Calculated properties

[r2SCAN] BaScZn10 (space group Pmmm): σ_abs/V for a small spherical nanoparticle in water at λ = 400–700 nm = 12 μm²/μm³, σ_abs/V for a small spherical nanoparticle in water at λ = 700–1350 nm = 4.5 μm²/μm³